Calculated properties

When C15 HfNi2 is calculated with r2SCAN+rVV10, the mean density of states in a window of roughly ±0.2 eV centred on E_F is 0.562 states/eV per atom.
We ran DFT (PBEsol) on TaW2B6 (No. 166) ([11-20] axis strained uniaxially by -1.5%) and found that its frequency of the lowest Γ-point optical mode (negative values denote imaginary frequencies) is 107.3 cm⁻¹.